DFT results

Ca<sub>2</sub>Mg<sub>2</sub>AgAu<sub>3</sub>Zn<sub>2</sub> (space group C2, monoclinic) | MACE-MPA-0 (machine-learned potential) | formation energy per atom -0.51 eV/atom
CsO<sub>4</sub>Br (space group I4<sub>1</sub>/amd, tetragonal) | DFT (r2SCAN) | formation energy per atom -0.47 eV/atom